First-principles data

According to binary-encounter-Bethe (BEB) theory on G0W0 levels//ωB97X-D3(BJ), gaseous AsMe2(NHMe) (name: dimethyl(methylamino)arsine) (remark: not checked against measurements) has a total electron-impact ionization cross section at 70 eV of 16.6 Å², a total electron-impact ionization cross section at 100 eV of 15.9 Å², a total electron-impact ionization cross section at 200 eV of 12.3 Å², a total electron-impact ionization cross section at 500 eV of 7.04 Å² and a total electron-impact ionization cross section at 1000 eV of 4.23 Å². At the binary-encounter-Bethe (BEB) theory on G0W0 levels//ωB97X-D3(BJ) level, gaseous ReI2 (name: rhenium diiodide) (remark: not checked against measurements) shows a total electron-impact ionization cross section at 70 eV of 16.9 Å², a total electron-impact ionization cross section at 100 eV of 15.5 Å², a total electron-impact ionization cross section at 200 eV of 11.5 Å², a total electron-impact ionization cross section at 500 eV of 6.39 Å² and a total electron-impact ionization cross section at 1000 eV of 3.79 Å². According to binary-encounter-Bethe (BEB) theory on G0W0 levels//ωB97X-D3(BJ), gaseous AlMe(NCO) (name: (isocyanato)(methyl)aluminium) (remark: not checked against measurements) has a total electron-impact ionization cross section at 70 eV of 11.0 Å², a total electron-impact ionization cross section at 100 eV of 10.7 Å², a total electron-impact ionization cross section at 200 eV of 8.54 Å², a total electron-impact ionization cross section at 500 eV of 5.04 Å² and a total electron-impact ionization cross section at 1000 eV of 3.06 Å². At the binary-encounter-Bethe (BEB) theory on Hartree-Fock orbitals with an ωB97M-V threshold level, gaseous SbMe2Ph (name: dimethyl(phenyl)antimony) (remark: not checked against measurements) shows a total electron-impact ionization cross section at 70 eV of 23.2 Å², a total electron-impact ionization cross section at 100 eV of 22.2 Å², a total electron-impact ionization cross section at 200 eV of 17.2 Å², a total electron-impact ionization cross section at 500 eV of 9.87 Å² and a total electron-impact ionization cross section at 1000 eV of 5.94 Å². At the binary-encounter-Bethe (BEB) theory on G0W0 levels//ωB97X-D3(BJ) level, gaseous Ta(NtBu)(NH2)3 (name: triamido(tert-butylimido)tantalum) (remark: not checked against measurements) shows a total electron-impact ionization cross section at 70 eV of 28.8 Å², a total electron-impact ionization cross section at 100 eV of 27.9 Å², a total electron-impact ionization cross section at 200 eV of 22.1 Å², a total electron-impact ionization cross section at 500 eV of 12.9 Å² and a total electron-impact ionization cross section at 1000 eV of 7.82 Å². At the binary-encounter-Bethe (BEB) theory on G0W0 levels//ωB97X-D3(BJ) level, gaseous Ru(allyl)Cl(CO)2 (name: (allyl)dicarbonylchlororuthenium) (remark: not checked against measurements) shows a total electron-impact ionization cross section at 70 eV of 23.4 Å², a total electron-impact ionization cross section at 100 eV of 23.0 Å², a total electron-impact ionization cross section at 200 eV of 18.6 Å², a total electron-impact ionization cross section at 500 eV of 11.1 Å² and a total electron-impact ionization cross section at 1000 eV of 6.78 Å². According to binary-encounter-Bethe (BEB) theory on G0W0 levels//ωB97X-D3(BJ), gaseous NI2 (name: nitrogen diiodide) (remark: not checked against measurements) has a total electron-impact ionization cross section at 70 eV of 12.5 Å², a total electron-impact ionization cross section at 100 eV of 11.6 Å², a total electron-impact ionization cross section at 200 eV of 8.58 Å², a total electron-impact ionization cross section at 500 eV of 4.78 Å² and a total electron-impact ionization cross section at 1000 eV of 2.83 Å². At the binary-encounter-Bethe (BEB) theory on G0W0 levels//ωB97X-D3(BJ) level, gaseous FeF2(CO)3 (name: tricarbonyldifluoroiron) (remark: not checked against measurements) shows a total electron-impact ionization cross section at 70 eV of 14.0 Å², a total electron-impact ionization cross section at 100 eV of 14.8 Å², a total electron-impact ionization cross section at 200 eV of 13.3 Å², a total electron-impact ionization cross section at 500 eV of 8.76 Å² and a total electron-impact ionization cross section at 1000 eV of 5.58 Å². At the binary-encounter-Bethe (BEB) theory on G0W0 levels//ωB97X-D3(BJ) level, gaseous InMe2(NHtBu) (name: (tert-butylamido)dimethylindium) (remark: not checked against measurements) shows a total electron-impact ionization cross section at 70 eV of 26.0 Å², a total electron-impact ionization cross section at 100 eV of 25.2 Å², a total electron-impact ionization cross section at 200 eV of 20.0 Å², a total electron-impact ionization cross section at 500 eV of 11.8 Å² and a total electron-impact ionization cross section at 1000 eV of 7.21 Å². According to binary-encounter-Bethe (BEB) theory on G0W0 levels//ωB97X-D3(BJ), gaseous SiH2(OH2) (name: aquadihydridosilicon) (remark: not checked against measurements) has a total electron-impact ionization cross section at 70 eV of 7.63 Å², a total electron-impact ionization cross section at 100 eV of 7.12 Å², a total electron-impact ionization cross section at 200 eV of 5.37 Å², a total electron-impact ionization cross section at 500 eV of 3.05 Å² and a total electron-impact ionization cross section at 1000 eV of 1.83 Å². According to binary-encounter-Bethe (BEB) theory on G0W0 levels//ωB97X-D3(BJ), gaseous TiCl2Br (name: bromodichlorotitanium) (remark: not checked against measurements) has a total electron-impact ionization cross section at 70 eV of 14.3 Å², a total electron-impact ionization cross section at 100 eV of 13.7 Å², a total electron-impact ionization cross section at 200 eV of 10.6 Å², a total electron-impact ionization cross section at 500 eV of 6.10 Å² and a total electron-impact ionization cross section at 1000 eV of 3.67 Å². At the binary-encounter-Bethe (BEB) theory on G0W0 levels//ωB97X-D3(BJ) level, gaseous Se2 (name: diselenium) (remark: not checked against measurements) shows a total electron-impact ionization cross section at 70 eV of 8.78 Å², a total electron-impact ionization cross section at 100 eV of 8.00 Å², a total electron-impact ionization cross section at 200 eV of 5.78 Å², a total electron-impact ionization cross section at 500 eV of 3.15 Å² and a total electron-impact ionization cross section at 1000 eV of 1.85 Å².